Calculated properties

B2GP-PLYP-D3(BJ)//ωB97X-D3(BJ) gives the gas-phase dissociative electron attachment e⁻ + Ru(EtCp)Et(CO) → Ru(EtCp)(CO) + C2H5⁻ (remark: not checked against measurements) a thermochemical threshold energy at 0 K of 3.50 eV. ωB97M-V//ωB97X-D3(BJ) predicts that the gas-phase ion-pair formation e⁻ + Fe(iPr-amd) → Fe⁻ + iPr-amd⁺ (rearranged) + e⁻ (iPr-amd: N,N'-diisopropylacetamidinato) (remark: not checked against measurements; a ground state's spin is unsure) has a thermochemical threshold energy at 0 K of 8.03 eV. ωB97M-V//ωB97X-D3(BJ) gives the gas-phase dissociative ionization e⁻ + IrCp(N2) → Ir(N2) + Cp⁺ + 2 e⁻ (remark: not checked against measurements) a thermochemical threshold energy at 0 K of 11.78 eV. B2GP-PLYP-D3(BJ)//ωB97X-D3(BJ) gives the gas-phase dissociative ionization e⁻ + SeO2Br → SeO2⁺ + Br + 2 e⁻ (remark: not checked against measurements) a thermochemical threshold energy at 0 K of 11.87 eV. PBE0-D3(BJ)//ωB97X-D3(BJ) predicts that the gas-phase dissociative ionization e⁻ + BCl3(NMe3) → BCl2(NMe3)⁺ + Cl + 2 e⁻ (remark: not checked against measurements) has a thermochemical threshold energy at 0 K of 10.08 eV. B2GP-PLYP-D3(BJ)//ωB97X-D3(BJ) predicts that the gas-phase EI fragmentation pathway SO$_{2}$Cl + e⁻ → SO$_{2}$ + Cl⁺ + 2e⁻ (remark: not checked against measurements) has a thermochemical threshold energy at 0 K of 13.27 eV. CCSD(T)//ωB97X-D3(BJ) gives the gas-phase EI fragmentation pathway WF$_{2}$Cl$_{3}$ + e⁻ → WF$_{2}$Cl$_{2}$ + Cl⁺ + 2e⁻ (remark: not checked against measurements) a thermochemical threshold energy at 0 K of 16.23 eV. ωB97M-V//ωB97X-D3(BJ) predicts that the gas-phase dissociative electron attachment e⁻ + ZnEtPh → ZnEt⁻ + Ph (remark: not checked against measurements) has a thermochemical threshold energy at 0 K of 2.72 eV. B2GP-PLYP-D3(BJ)//ωB97X-D3(BJ) gives the gas-phase ion-pair formation e⁻ + IrCp(C4H6) → IrCp⁻ + 1,3-C4H6⁺ + e⁻ (ligand: butadiene) (remark: not checked against measurements) a thermochemical threshold energy at 0 K of 12.69 eV. r2SCAN-D4//ωB97X-D3(BJ) gives O-atom loss on electron ionization of gaseous VOCl$_{2}$ (products: VCl$_{2}$⁺ + O + 2 e⁻) (remark: not checked against measurements) a thermochemical threshold energy at 0 K of 15.10 eV. ωB97M-V//ωB97X-D3(BJ) predicts that the gas-phase dissociative ionization e⁻ + GeCl2(NEtMe) → GeCl(NEtMe) + Cl⁺ + 2 e⁻ (remark: not checked against measurements) has a thermochemical threshold energy at 0 K of 14.93 eV. r2SCAN-D4//ωB97X-D3(BJ) gives the gas-phase EI fragmentation pathway CrBr$_{4}$ + e⁻ → CrBr$_{3}$ + Br⁺ + 2e⁻ (remark: not checked against measurements) a thermochemical threshold energy at 0 K of 14.23 eV. B2GP-PLYP-D3(BJ)//ωB97X-D3(BJ) predicts that the gas-phase dissociative ionization e⁻ + Si(OMe)2(OiPr) → Si(OMe)(OiPr)⁺ + OCH3 + 2 e⁻ (remark: not checked against measurements) has a thermochemical threshold energy at 0 K of 11.08 eV. r2SCAN-D4//ωB97X-D3(BJ) gives the gas-phase ion-pair formation e⁻ + MgCl(OMe) → Mg(OMe)⁺ + Cl⁻ + e⁻ (remark: not checked against measurements) a thermochemical threshold energy at 0 K of 8.59 eV. B2GP-PLYP-D3(BJ)//ωB97X-D3(BJ) predicts that the gas-phase dissociative electron attachment e⁻ + Sn(dmamp) → Sn⁻ + dmamp (dmamp: 1-dimethylamino-2-methyl-2-propoxo) (remark: not checked against measurements) has a thermochemical threshold energy at 0 K of 2.85 eV. B2GP-PLYP-D3(BJ)//ωB97X-D3(BJ) gives NO⁻ formation from gaseous Co(CO)$_{2}$(NO) by electron-induced ion-pair dissociation, leaving Co(CO)$_{2}$⁺ (remark: not checked against measurements) a thermochemical threshold energy at 0 K of 8.21 eV.